Calculated properties

Within DFT (LDA), YScAlN₃ (Imm2) is found to have an enthalpy of formation of -1.80 eV/atom. SnZrS₄ (P3m1) was studied in PET-OMat-S+D3(BJ) (machine-learned potential), where its enthalpy of formation equals -1.11 eV/atom. Within DFT-PBE, Mg₆As₂BiSb (Ama2) is found to have an enthalpy of formation of -0.41 eV/atom. LiInTe₂ (lithium indium telluride) (R3m) was studied in DFT-PBEsol, where its enthalpy of formation equals -0.51 eV/atom. Ag₃Bi₂SbS₆ (P3̄m1) was studied in DFT (LDA), where its enthalpy of formation equals -0.29 eV/atom. Within PET-OMat-S (machine-learned potential), In₄PAsSb₂ (R3m) is found to have an enthalpy of formation of -0.13 eV/atom. Er₂Cr₃Cu (Cmmm) was studied in DFT-PBE, where its enthalpy of formation equals 0.29 eV/atom. FeCo₃ (P3̄m1) (P3̄m1 atomic arrangement with 25% mixed pairs) was studied in DFT-PBE, where its enthalpy of formation equals 0.04 eV/atom.